Simulation summary

At the r2SCAN meta-GGA level, K2NpF8 [I4/mmm, no. 139] shows an E_f of -3.21 eV/atom.